DFT results

r²SCAN gives cation-ordered orthorhombic ZnTiN₂ (remark: signs depend on the cell's orientation) a piezoelectric constant d15 of -0.9 pC/N, a piezoelectric constant d24 of 0.0 pC/N, a piezoelectric constant d31 of 3.1 pC/N, a piezoelectric constant d32 of 2.6 pC/N and a piezoelectric constant d33 of -7.0 pC/N.

r²SCAN+U and HSE06 gives CrV₂MoO₆ in R3, #146 (remark: signs depend on the cell's orientation) a piezoelectric constant d11 of -1.0 pC/N, a piezoelectric constant d14 of -2.1 pC/N, a piezoelectric constant d15 of -2.0 pC/N, a piezoelectric constant d22 of 0.3 pC/N, a piezoelectric constant d31 of 1.0 pC/N and a piezoelectric constant d33 of 0.4 pC/N.

r²SCAN+rVV10 and r²SCAN predicts that SrAg₂SnSe₃S in P1, #1 (remark: signs depend on the cell's orientation) has a piezoelectric constant d31 of 1.1 pC/N, a piezoelectric constant d32 of 1.5 pC/N, a piezoelectric constant d33 of -1.7 pC/N, a piezoelectric constant d34 of 8.2 pC/N, a piezoelectric constant d35 of -12.2 pC/N and a piezoelectric constant d36 of -4.9 pC/N.

r²SCAN predicts that TaFeRuAl in F-43m (remark: signs depend on the cell's orientation) has a piezoelectric constant d14 of -3.3 pC/N.

r²SCAN+rVV10 and r²SCAN gives Ag2InAlTe4 in I-4 (remark: signs depend on the cell's orientation) a piezoelectric constant d14 of -6.4 pC/N, a piezoelectric constant d15 of 0.4 pC/N, a piezoelectric constant d31 of -0.6 pC/N and a piezoelectric constant d36 of -2.4 pC/N.

r²SCAN gives Sc4Zr3O12 in P1 (remark: signs depend on the cell's orientation) a piezoelectric constant d11 of 0.1 pC/N, a piezoelectric constant d12 of -0.4 pC/N, a piezoelectric constant d13 of 0.3 pC/N, a piezoelectric constant d14 of -0.3 pC/N, a piezoelectric constant d15 of -0.6 pC/N and a piezoelectric constant d16 of 0.2 pC/N.

r²SCAN+rVV10 and r²SCAN gives AgInGa₄Te₈ in C2, #5 (remark: signs depend on the cell's orientation) a piezoelectric constant d34 of -2.0 pC/N and a piezoelectric constant d36 of 0.3 pC/N.

r²SCAN gives NbFeSb in F4̄3m, #216 (remark: signs depend on the cell's orientation) a piezoelectric constant d14 of -29.1 pC/N.

r²SCAN+rVV10 and r²SCAN gives CuAlCl4 in Pna21 (remark: signs depend on the cell's orientation) a piezoelectric constant d15 of -10.9 pC/N, a piezoelectric constant d24 of -7.7 pC/N, a piezoelectric constant d31 of -1.2 pC/N, a piezoelectric constant d32 of -7.4 pC/N and a piezoelectric constant d33 of 6.4 pC/N.

r²SCAN+U+rVV10 and HSE06 gives V₆O₅F₁₉ in Cm, #8 (remark: signs depend on the cell's orientation) a piezoelectric constant d31 of 20.1 pC/N, a piezoelectric constant d32 of -13.4 pC/N, a piezoelectric constant d33 of 10.4 pC/N and a piezoelectric constant d35 of 3.1 pC/N.

r²SCAN gives Mg2ZnCrN4 in I-42m (remark: signs depend on the cell's orientation) a piezoelectric constant d14 of -7.6 pC/N and a piezoelectric constant d36 of -5.4 pC/N.

r²SCAN gives Sr₂LaNbN₄ in Pmn2₁, #31 (remark: signs depend on the cell's orientation) a piezoelectric constant d15 of 7.4 pC/N, a piezoelectric constant d24 of 3.6 pC/N, a piezoelectric constant d31 of 15.6 pC/N, a piezoelectric constant d32 of 30.0 pC/N and a piezoelectric constant d33 of -63.1 pC/N.

r²SCAN+rVV10 and HSE06 predicts that Na₆MnSe₄ in P6₃mc, #186 (remark: signs depend on the cell's orientation) has a piezoelectric constant d15 of 9.8 pC/N, a piezoelectric constant d31 of 5.2 pC/N and a piezoelectric constant d33 of -13.6 pC/N.

r²SCAN gives Li2GeO3 in Cmc21 (remark: signs depend on the cell's orientation) a piezoelectric constant d15 of -3.4 pC/N, a piezoelectric constant d24 of -4.0 pC/N, a piezoelectric constant d31 of -4.1 pC/N, a piezoelectric constant d32 of -5.7 pC/N and a piezoelectric constant d33 of 11.1 pC/N.

r²SCAN+U and HSE06 predicts that YBi₂NiO₆ in R3, #146 (remark: signs depend on the cell's orientation) has a piezoelectric constant d11 of -23.8 pC/N, a piezoelectric constant d14 of -22.3 pC/N, a piezoelectric constant d15 of -13.0 pC/N, a piezoelectric constant d22 of -12.1 pC/N, a piezoelectric constant d31 of -6.5 pC/N and a piezoelectric constant d33 of 6.7 pC/N.

r²SCAN+rVV10 and r²SCAN predicts that rhombohedral perovskite CsGeI₃ (remark: signs depend on the cell's orientation) has a piezoelectric constant d15 of -54.7 pC/N, a piezoelectric constant d22 of 1.2 pC/N, a piezoelectric constant d31 of -1.0 pC/N and a piezoelectric constant d33 of -31.3 pC/N.

r²SCAN+U and HSE06 predicts that CoV₅O₁₂ in P1, #1 (remark: signs depend on the cell's orientation) has a piezoelectric constant d21 of -0.8 pC/N, a piezoelectric constant d22 of 5.5 pC/N, a piezoelectric constant d23 of -0.8 pC/N, a piezoelectric constant d24 of -2.7 pC/N, a piezoelectric constant d25 of 2.2 pC/N and a piezoelectric constant d26 of 3.0 pC/N.

r²SCAN+rVV10 and r²SCAN predicts that Zr₂Se₃S in Pmn2₁, #31 (remark: signs depend on the cell's orientation) has a piezoelectric constant d15 of 10.8 pC/N, a piezoelectric constant d24 of 10.2 pC/N, a piezoelectric constant d31 of 0.0 pC/N, a piezoelectric constant d32 of 0.0 pC/N and a piezoelectric constant d33 of -1.8 pC/N.

r²SCAN+rVV10 and r²SCAN predicts that Sr₂CaP₄ in Fdd2, #43 (remark: signs depend on the cell's orientation) has a piezoelectric constant d15 of 4.1 pC/N, a piezoelectric constant d24 of 2.2 pC/N, a piezoelectric constant d31 of 0.9 pC/N, a piezoelectric constant d32 of 1.5 pC/N and a piezoelectric constant d33 of -1.3 pC/N.

r²SCAN+U and HSE06 predicts that Na2Co(HPO3)2 in P212121 (remark: signs depend on the cell's orientation) has a piezoelectric constant d14 of 2.1 pC/N, a piezoelectric constant d25 of 2.0 pC/N and a piezoelectric constant d36 of -0.1 pC/N.

r²SCAN predicts that La3AuSiS7 in P63 (remark: signs depend on the cell's orientation) has a piezoelectric constant d14 of 2.9 pC/N, a piezoelectric constant d15 of 7.0 pC/N, a piezoelectric constant d31 of 4.5 pC/N and a piezoelectric constant d33 of -6.8 pC/N.

r²SCAN gives Zr₃O₃N₂ in Cm, #8 (remark: signs depend on the cell's orientation) a piezoelectric constant d11 of 0.4 pC/N, a piezoelectric constant d12 of -0.5 pC/N, a piezoelectric constant d13 of -0.6 pC/N, a piezoelectric constant d15 of -0.3 pC/N, a piezoelectric constant d24 of -1.4 pC/N and a piezoelectric constant d26 of -2.1 pC/N.

r²SCAN+rVV10 and r²SCAN predicts that InPSe₂S₂ in C2, #5 (remark: signs depend on the cell's orientation) has a piezoelectric constant d14 of -1.1 pC/N, a piezoelectric constant d16 of -4.0 pC/N, a piezoelectric constant d21 of 8.5 pC/N, a piezoelectric constant d22 of -5.6 pC/N, a piezoelectric constant d23 of -4.8 pC/N and a piezoelectric constant d25 of -10.9 pC/N.

r²SCAN gives laffittite (AgHgAsS₃) (remark: signs depend on the cell's orientation) a piezoelectric constant d11 of 0.0 pC/N, a piezoelectric constant d12 of 1.2 pC/N, a piezoelectric constant d13 of 2.5 pC/N, a piezoelectric constant d15 of 12.3 pC/N, a piezoelectric constant d24 of 6.3 pC/N and a piezoelectric constant d26 of 5.3 pC/N.